Calculated properties

Calculations on the reaction CaH* + F* + H2(g) → CaH2* + HF(g) at a top Ca atom (originally bonded to 7 F) on (111) surface of CaF2 (in-plane supercell area: 1.52 nm2) with RPBE//r2SCAN+rVV10 (remark: not checked against measurements) yield a reaction energy of the ligand's uptake of 2.31 eV.

With r2SCAN ΔSCF on r2SCAN+rVV10 geometries, we obtain for a surface Ti atom (bonded to H and 8 Si, and to Si of the adsorbate; level with the adsorbate-free surface's top heavy atom; one of 2 alike) beside reacted SiH3Cl (split into SiH3 (on Si and Ti) and Cl (on Ti)) on clean (001) face of TiSi2 in the C54 structure (coverage 0.64 × 10¹⁴ cm⁻²) (remark: its lab check passed, but had no case like this; the thin slab distorts; the surface is metastable, as it has a lower form; its calibration, in a metal, may not carry over; other products may be lower) a core-level Ti 2p3/2 binding energy (from the Fermi level, calibrated to one measured line) of 453.88 eV.